First-principles data

| compound | case | functional | remark | result |
|---|---|---|---|---|
| aqueous reaction with reactants H2O and GeF(OH)2(OSiH3) and products SiH3(OH) and GeF(OH)3 | undissociated molecules at 1 mol/L in pure water, no explicit solvent | ωB97M-V/SMD//B3LYP-D4 | checked against only a few measurements | Gibbs energy of reaction at 25 °C -3.4 kJ/mol; electronic energy of reaction 10.1 kJ/mol |
| the aqueous reaction H2O + GeF3(GeH3) → GeH4 + GeF3(OH) | undissociated molecules at 1 mol/L in pure water, no explicit solvent | PBE0-D3(BJ)/SMD//B3LYP-D4 | checked against only a few measurements | Gibbs energy of reaction at 25 °C 35.8 kJ/mol |
| the aqueous reaction H2O + [Si(OH)3(OIn(OH)3)]⁻ → Si(OH)4 + [In(OH)4]⁻ | undissociated molecules at 1 mol/L in pure water, no explicit solvent | DLPNO-CCSD(T)/CBS//B3LYP-D4 plus ωB97M-V/SMD solvation | checked against only a few measurements | Gibbs energy of reaction at 25 °C 22.1 kJ/mol |
| the aqueous reaction Si(OH)3(CH3) + NH2OH → CH4 + Si(OH)3(ONH2) | undissociated molecules at 1 mol/L in pure water, no explicit solvent | ωB97M-V/SMD//B3LYP-D4 | checked against only a few measurements | Gibbs energy of reaction at 25 °C -85.2 kJ/mol; electronic energy of reaction -86.6 kJ/mol |
| aqueous reaction with reactants H2O2 and SiF(OH)2(SiH3) and products H2O and SiF(OH)2(OSiH3) | undissociated molecules at 1 mol/L in pure water, no explicit solvent | LC-ωPBE-D3(BJ)/SMD//B3LYP-D4 | checked against only a few measurements | Gibbs energy of reaction at 25 °C -532.6 kJ/mol |
| the aqueous reaction H2O2 + GeF(OH)3 → HF + Ge(OH)3(OOH) | undissociated molecules at 1 mol/L in pure water, no explicit solvent | DLPNO-CCSD(T)/CBS//B3LYP-D4 plus ωB97M-V/SMD solvation | checked against only a few measurements; the continuum hydrates HF too weakly | Gibbs energy of reaction at 25 °C 38.1 kJ/mol |
| the aqueous reaction HF + In(OH)2(NH2)(H2O) → NH3 + InF(OH)2(H2O) | undissociated molecules at 1 mol/L in pure water, no explicit solvent | r²SCAN-D4/SMD//B3LYP-D4 | checked against only a few measurements; the continuum hydrates HF too weakly | Gibbs energy of reaction at 25 °C -9.3 kJ/mol |
| the aqueous reaction H2O2 + Ti(OH)3(NH2) → NH3 + Ti(OH)3(OOH) | undissociated molecules at 1 mol/L in pure water, no explicit solvent | ωB97M-V/SMD//B3LYP-D4 | checked against only a few measurements | Gibbs energy of reaction at 25 °C -15.9 kJ/mol; electronic energy of reaction -8.0 kJ/mol |